Calculated properties

According to r2SCAN, Mg4SnSb in P4/mmm has a magnesium electric field gradient (V_zz) of -0.46 ×10²¹ V/m², a η_Q(Mg) of 0.88, a magnitude of the Mg quadrupole coupling constant of 2.21 MHz, a highest Mg NQR frequency of 0.597 MHz, a tin electric field gradient (V_zz) of 1.09 ×10²¹ V/m² and a η_Q(Sn) of 0.00.

At the r²SCAN+rVV10 level, Rb4P21I in Cmcm shows an iodine electric field gradient (V_zz) of -4.62 ×10²¹ V/m², a η_Q(I) of 0.94, a magnitude of the I quadrupole coupling constant of 76.9 MHz and a highest I NQR frequency of 20.5 MHz.

According to r²SCAN+rVV10, BiSiSe3 in R-3 has a conduction-band density-of-states effective mass of 0.22 mₑ, an effective density of states in the conduction band at 300 K of 2.7e+18 cm⁻³, a gap to the next-higher conduction band of 1.04 eV, a hole effective mass of 0.56 mₑ, a DOS effective mass m*_DOS (holes) of 0.67 mₑ and a 300 K effective density of valence-band states N_V of 1.4e+19 cm⁻³.

According to HSE06, CaMnO7P2 in No. 14 has a calculated smallest valence-to-conduction band separation at the same k-point of 5.76 eV.

At the r2SCAN level, Sr2TmReO6 in Fm-3m shows a bulk-to-shear modulus ratio of 2.36, a v_l of 5.84 km s⁻¹, a transverse sound velocity of 3.04 km s⁻¹, a mean acoustic wave velocity of 3.40 km s⁻¹, a Debye temperature θ_D of 422 K and a minimum lattice contribution to the thermal conductivity of 1.2 W/(m·K).

According to r2SCAN, Ca3Fe2N4 in No. 44 has an elastic shear modulus of 31.7 GPa, a modulus of elasticity of 83.7 GPa, a Poisson's ratio (μ) of 0.32, a mass density of 3.27 g/cm³, an inverse volume compressibility of 70.9 GPa and a universal anisotropy factor A_U of 0.75.

At the r2SCAN level, Ba2Ca(PO4)2 in C2/m shows a r2SCAN band gap without spin-orbit coupling of 4.47 eV.

At the r2SCAN level, SrSc4O6 in Cmcm shows a bulk elastic modulus of 159 GPa.

At the r2SCAN level, NRhSr in No. 131 shows an elastic shear modulus of 50.6 GPa, a modulus of elasticity of 131 GPa, a Poisson's ratio (μ) of 0.30, a mass density of 6.16 g/cm³, an inverse volume compressibility of 96.3 GPa and a universal anisotropy factor A_U of 2.4.

At the r2SCAN level, O12Sc4Ti3 in No. 1 shows an elastic stiffness constant C11 of 265 GPa, an elastic stiffness constant C12 of 137 GPa, an elastic stiffness constant C13 of 143 GPa, an elastic stiffness constant C22 of 297 GPa, an elastic stiffness constant C23 of 114 GPa and an elastic stiffness constant C33 of 296 GPa.

At the r²SCAN+rVV10 level, Ba3P2S8 in No. 14 shows a number of 5p electrons per barium atom in filled states of 6.0, a band center ε_5p − E_VBM of occupied Ba states of -12.09 eV, a number of 3p electrons per phosphorus atom in filled states of 2.8, a number of 3p electrons per sulfur atom in filled states of 4.9 and a band center ε_3p − E_VBM of occupied S states of -2.11 eV.

At the r2SCAN level, Bi2ClO4Yb in No. 123 shows a magnitude of the O quadrupole coupling constant of 3.58 MHz, a highest O NQR frequency of 0.957 MHz, a chlorine electric field gradient (V_zz) of 0.96 ×10²¹ V/m², a η_Q(Cl) of 0.00, a magnitude of the Cl quadrupole coupling constant of 1.91 MHz and a highest Cl NQR frequency of 0.953 MHz.